r2SCAN + Boltzmann transport with a constant mean free path gives Mo₂C (Pbcn) (relaxed using the r2SCAN functional, a the shortest axis and b the longest) (remark: this method missed its lab check; the bands' parts of the mean Hall coefficient nearly cancel, so unequal scattering could change even its sign) an apparent carrier density from the size of the mean Hall coefficient at 295 K of 5.79 ×10²² cm⁻³ and a Hall mobility at 295 K per nm of mean free path of 1.02 cm²/(V s).
DD-PBE0 predicts that H_i defect in amorphous In-Ga-Zn oxide, cation ratio In:Ga:Zn = 10:1:1 (sample #6 (177 atoms), Fermi level at the CBM, relative to ½H₂) (remark: a learned potential made the glass; not checked against measurements) has a formation energy at the most stable site (charge +1) of -1.27 eV and a formation energy at the most stable site (charge -1, counting only the hydride at -1) of 0.37 eV.
r2SCAN+rVV10 gives one Au atom on free-standing graphene with a 21.8° tilt boundary of pentagons and heptagons (remark: not checked against measurements) a barrier to pass through the sheet from where it lands of 6.92 eV.
PBE0-D3(BJ) on r2SCAN+rVV10 geometries gives the reaction Si-O + H2 → Si-H + H-O of one molecule with one Si-O bond in SiOCN (amorphous, 11 at% H, model formula Si₄₀O₄₀N₁₈C₁₀H₁₄) (for one representative 1.63 Å Si–O bond, attacked Si coordinated by 3 O and 1 C, leaving O by 2 Si, Si–O–Si angle 160°) (remark: barely checked against measurements; the glass is a bond-switching model; probably about 0.2 eV too low, to judge by coupled cluster on molecules) a transition-state energy (relative to the free gas and the empty glass) of 2.76 eV and an activation barrier (from the molecule's lowest state beside the bond) of 2.58 eV.
r2SCAN gives the point defect Tiᵢ in Si (remark: the spin is unsure; a lower state may be missing) a unpaired electrons (charge +2) of 2, a unpaired electrons (charge +1) of 3, a local moment on the Ti atom (charge +2, in its PAW sphere) of 1.14 μB and a local moment on the Ti atom (charge +1, in its PAW sphere) of 1.43 μB.
r2SCAN-D4//ωB97X-D3(BJ) gives gaseous ScCl2(NHMe) (name: dichloro(methylamido)scandium) (remark: not checked against measurements) a vertical ionization energy of 9.22 eV, an adiabatic ionization energy of 8.50 eV, a vertical electron affinity of 0.89 eV, an adiabatic electron affinity of 1.10 eV and an anion vertical detachment energy of 1.28 eV.
RPBE//r2SCAN+rVV10 gives the reaction Cl* + H* → HCl(g) (recombinative desorption) at neighbouring atoms of two dimers in one row (Si-Cl and Si-H) on otherwise clean Si0.25Ge0.75(001)-2×1 (2.51 nm² cell) (remark: r2SCAN+rVV10 missed its lab check on barriers; one random arrangement of the alloy; the saddle may be that of another motion) an activation barrier of 2.13 eV, a reverse barrier (from the adsorbed products) of 0.02 eV and an overall barrier (largest rise from any state to a later one, desorption included) of 2.13 eV.
transition-state theory on optB88-vdW//r2SCAN+rVV10 predicts that H2 adsorbed on amorphous Si3N4 with 4.3 NH2 and 4.3 NH per nm², carrying the product of N-H* + RuCp2 → N-Ru(C5H5)* + CpH (surface cell area 1.16 nm², p = 10 Pa) (remark: not checked against measurements; one patch of a glass that a learned potential made; the reference surface relaxed to a lower form; the slab has a lower form) has a log10 of the equilibrium fractional coverage by the intact molecule, ignoring reactions (250 °C) of -8.0.
PBEsol predicts that YMgCu₄ (F4̄3m) (remark: not checked against measurements) has a ballistic conductance per area (across the (001) plane) of 0.547 ×10¹⁵ S/m², a ballistic conductance per area (across the (110) plane) of 0.601 ×10¹⁵ S/m², a ballistic conductance per area (across the (111) plane) of 0.596 ×10¹⁵ S/m² and a ballistic conductance per area (mean over all planes) of 0.585 ×10¹⁵ S/m².
B3LYP-D4/C-PCM predicts that the second intermediate in the aqueous cleavage of the Si-N bond of Si(OH)3-NH2 (a cluster model of silicon nitride) by F⁻ (3 further explicit waters, etchant at 1 mol/L, associative path; at this point: adduct) has a Si-N distance (bond to the leaving group) of 1.960 Å, a Si-F distance (new bond) of 1.722 Å and an angle between the new bond and the bond to the leaving group of 175 degrees.
r2SCAN+rVV10 predicts that one NH3 molecule in amorphous Si4O5N2 (at one cell's lowest site, centred 2.43 Å from the nearest atom of the undisturbed glass, closest contact N to Si 1.84 Å) (remark: not checked against measurements; a learned potential made the glass; bonds of the glass change) has a solution energy (from the free gas, negative if bound) of -2.01 eV and a zero-point correction to the solution energy of 0.16 eV.
r2SCAN+rVV10//rev-vdW-DF2 gives the reaction CN* → C* + N* on Hf/N-terminated HfN(100) (remark: not checked against measurements; the program warned about an electronic state) a reaction energy (each species adsorbed separately) of 2.21 eV.
CCSD(T)//ωB97X-D3(BJ) gives the gas-phase EI fragmentation pathway AlClBr + e⁻ → AlBr + Cl⁺ + 2e⁻ (remark: not checked against measurements) a thermochemical threshold energy at 0 K of 15.88 eV.
LAK gives Ni2NbAl (Fm-3m) (r2SCAN structure) (remark: the lattice has imaginary phonons at 295 K in one or more functionals) a mean Fermi velocity of 3.85 ×10⁵ m/s.
r2SCAN+SOC + a Boltzmann size-effect model gives Ca₂MgPt₂ (Immm) (monocrystalline, zero surface specularity, mean over crystallographic orientations) (remark: not checked against measurements; its bulk resistivity comes from a calculation that missed its lab check) a thin-film resistivity at 295 K (5 nm thick) of 28.0 μΩ cm, a thin-film resistivity at 295 K (10 nm thick) of 20.3 μΩ cm, a thin-film resistivity at 295 K (20 nm thick) of 16.1 μΩ cm and a thin-film resistivity at 295 K (50 nm thick) of 13.6 μΩ cm.
HSE06 on r2SCAN geometries gives an O atom (bonded to 3 Ga; 2.62 Å from the defect) at an O vacancy holding two H (charge +2; as one H on metal and a hydroxyl; the missing O was bonded to 1 In and 3 Ga; nearest metals Ga at 1.9 Å, Ga at 2.2 Å, Ga at 2.3 Å, In at 2.5 Å and Ga at 3.6 Å) in amorphous In-Ga mixed oxide with a molar In-to-Ga ratio of 1:5 (remark: such values missed their lab check; a learned potential made the glass) a quadrupole coupling C_Q of ¹⁷O of 6.36 MHz.
PBEsol ΔSCF on r2SCAN+rVV10 geometries predicts that an N atom (in C16H36MgN4; bonded to H and 2 C; donating an H bond to O; one of 2 alike) of reacted bis(N,N'-diisopropylacetamidinato)magnesium (turned into C16H36MgN4 (with H2 from the slab, on O)) on α-cristobalite SiO₂(101) with 4.9 Q³ silanols/nm² (at a coverage of 0.61/nm²) (remark: its lab check passed, but had no case like this; other products may be lower) has a core-level N 1s binding energy (from the vacuum level of the adsorbate-free surface, calibrated to one measured line) of 404.98 eV.
RPBE on r2SCAN+rVV10 geometries gives a tetragonal PbTiO₃(001) thin film (space group P4mm) with platinum (001) top and bottom electrodes shorted together (17 cation planes thick, ending in PbO, fcc Pt strained to fit the film, abrupt single-domain model, with Ca in place of all the outermost cations at its top interface, at the bottom electrode) (remark: the same calculation in r2SCAN+rVV10 missed its lab check; carriers spilled into the film in r2SCAN+rVV10, so barriers and fields reflect a pinned band edge, not the interface; includes any change in the interface's bonding) a change in the electron barrier on polarization switching (pointing away from the electrode minus toward it) of 0.06 eV.
HSE06 (partly with r2SCAN force constants) + T-matrix and Boltzmann transport gives the point defect Ga_In in InAs (neutral, defect concentration 1 × 10²⁰ cm⁻³) (remark: the same calculation in r2SCAN missed its lab check) a mean phonon-defect scattering rate from the mass change alone (0.5 THz) of 0.0086 ns⁻¹, a mean phonon-defect scattering rate from the mass change alone (1 THz) of 0.20 ns⁻¹, a mean phonon-defect scattering rate from the mass change alone (1.5 THz) of 2.6 ns⁻¹ and a mean phonon-defect scattering rate from the mass change alone (2 THz) of 13 ns⁻¹.
ωB97M-V/SMD//B3LYP-D4 gives the intermediate in the aqueous oxidation of the Si-H bond of Si(OH)2F-H by HO2⁻ (3 further explicit waters, etchant at 1 mol/L, multistep oxidation; at this point: adduct) a Si-H Wiberg bond order (bond to the leaving group) of 0.78, an intrinsic atomic orbital charge on the central Si of 1.67 e and an intrinsic atomic orbital charge on the leaving H of -0.27 e.
transition-state theory on rev-vdW-DF2//r2SCAN+rVV10 (no better than guessing on published processes) predicts that the initial uptake of (2,4-dimethylpentadienyl)(ethylcyclopentadienyl)ruthenium with no inhibitor on bare Ru(0001) versus methylated amorphous SiO₂ (SiOCH model) with 2.8 Si-CH₃ per nm² and 1.4 OH per nm² (precursor gas at 10 Pa) (remark: this method missed its lab check on sticking probabilities; first steps on ideal surfaces, not a film's selectivity; one patch of a glass that a learned potential made; the limits are for a further step that takes 1 s or no time; the slab may have a lower form; this approach missed its lab check on selectivity; uptake on Ru(0001) may be too high; uptake on SiOCH may be too low) has a lower limit of log10 of the uptake rate on Ru(0001) over that on SiOCH (150 °C) of 11.8 and a upper limit of log10 of the uptake rate on Ru(0001) over that on SiOCH (150 °C) of 13.3.
HSE06-D3(BJ)//r2SCAN+rVV10 gives the reaction Cl* + H* → HCl(g) (recombinative desorption) at two neighbouring rebonded atoms at a step's foot (Ge-Cl and Ge-H) on rebonded SB-stepped Si(001)-2×1 surface (otherwise bare) (4.73 nm² slab cell) (remark: r2SCAN+rVV10 missed its lab check on barriers; a structure isn't fully relaxed; no saddle was found; the steps were kept buckled, though a level form with spins is lower in some methods) an activation barrier of 2.08 eV.
PBEsol ΔSCF on r2SCAN geometries gives an added O atom (bonded to 5 Ta at 2.11 to 2.54 Å; in the electrode's outer plane) at O on N's site (in the electrode's outer plane) in a stack of TaN(001)/m-HfO₂(001)/TaN(001) stack (remark: atoms' shifts narrowly missed their lab check; one small model of the interface; the stack has a lower, rebuilt form; the oxide's binding energies are probably too high) a core-level O 1s binding energy (from the Fermi level, calibrated to one measured line) of 531.82 eV.
RPBE ΔSCF on r2SCAN+rVV10 geometries predicts that an O atom (bonded to 3 Ru of the surface) of the adsorbed product of the step MoO2Cl2 → MoOCl2* + O* on bare Ru(0001) (coverage 0.99 per nm²) (remark: not checked against measurements; the product may have lower forms) has a core-level O 1s binding-energy shift (relative to O bonded to Mo in gaseous MoO2Cl2, after adding the adsorbate-free surface's work function) of -2.92 eV.
ωB97M-V/SMD//B3LYP-D4 predicts that Si–O bond cleavage in Si(OH)₂F-OSi(OH)₃ (a cluster model of SiO₂) by H₃PO₄ in aqueous solution (associative attack at 1 molar etchant, with 3 more water molecules included explicitly) (remark: this method missed its lab check) has an electronic energy of the product complex relative to the separated reactants of -51.9 kJ/mol.
HSE06 predicts that a Ga atom (bonded to 1 H at 1.54 Å and 3 N at 1.96 to 1.97 Å; 0.9 Å into the GaN from the interface at the Ga face (0001) of GaN) in a stack of Al₂O₃-on-GaN heterostructure with (0001) substrate orientation (remark: one small model of the interface; the glass has partly ordered) has an intrinsic-atomic-orbital (IAO) charge of Ga (ground state) of 0.66 e.
r2SCAN+rVV10 predicts that single Nb atom on a pristine 2D InSe sheet, one monolayer thick and freestanding (remark: not checked against measurements; a trap on the path costs more to leave; the highest hop lies on one face, not in the crossing; this method shows no barrier at that structure) has a barrier to pass through the sheet from where it lands of -0.02 eV.
r2SCAN gives an In atom (neighbours O at 2.03, 2.11, 2.18, 2.22 and 2.31 Å; nearest metal In at 3.00 Å; 2.0 Å from the defect) at an O vacancy (charge +2; the missing O was bonded to 2 In and 2 Zn; nearest metals In at 2.0 Å, Zn at 2.4 Å, In at 2.5 Å, Zn at 3.2 Å and Zn at 3.3 Å) in amorphous In-Ga-Zn-O (In:Ga:Zn = 1:1:2) (remark: such values missed their lab check, which had only other elements; a learned potential made the glass; includes a lasting rearrangement of the glass) a quadrupole coupling C_Q of ¹¹⁵In of -331 MHz and a field-gradient asymmetry η of 0.54.
one-shot HSE06 on r2SCAN+rVV10 orbitals and geometries predicts that a free-standing (011) film of 5 cation layers cut from monoclinic (P21/c) ZrO2 (bare) (remark: not checked against measurements; the k-mesh can miss a band edge) has an ionisation energy (face with the higher vacuum level) of 7.22 eV, an ionisation energy (face with the lower vacuum level) of 6.84 eV, an electron affinity (face with the higher vacuum level) of 2.04 eV, an electron affinity (face with the lower vacuum level) of 1.66 eV and a calculated band gap (counting any surface states) of 5.18 eV.
r2SCAN+rVV10 gives monoclinic (P21/c) ZrO2 with Sr on 3.12% of the cation sites and compensating vacancies on 1.56% of the O sites (clamped to the polar phase's (001) plane at +2% biaxial strain, in its own lowest orientation, one quasi-random Zr31SrO63 cell) (remark: not checked against measurements) a calculated band gap (counting any defect levels) of 4.14 eV.
ωB97M-V//r2SCAN+rVV10 gives the etch reaction ZnF2(s) + TMEDA(g) → ZnF2(TMEDA)(g) (TMEDA = tetramethylethylenediamine) of ZnF₂ bulk phase (P42/mnm) (remark: only r2SCAN+rVV10 has a lab check's verdict) an overall reaction energy per atom removed of 0.85 eV.
detailed balance with unit sticking on r2SCAN+rVV10//rev-vdW-DF2 gives surface-bound Si(CH₃)₃(N(C(CH₃)(NCH₃))(CH₃)) on a (111)-oriented iridium substrate (remark: the same calculation in rev-vdW-DF2 missed its lab check on binding energies) a log10 of the desorption rate constant in s⁻¹ (200 °C) of -3.4, a log10 of the desorption rate constant in s⁻¹ (300 °C) of 1.0 and a log10 of the desorption rate constant in s⁻¹ (400 °C) of 4.2.